ordered BaZn0.5Cd0.5 [#225] was studied in HSE, where its formation energy from the elements equals -0.22 eV/atom.
Within r2SCAN+D3(BJ)-ATM, Nb4TeSe [Imma] is found to have a formation energy from the elements of -0.49 eV/atom.
Au1 In5 La1 [#123] was studied in HSE, where its formation energy from the elements equals -0.43 eV/atom.
As5 P1 Ta6 [#189] was studied in r²SCAN, where its formation energy from the elements equals -0.70 eV/atom.